crystal, space group, functional, incompressibility [GPa]
ordered Si0.5Sn0.5, #216, PET-OMat-S (machine-learned potential), 52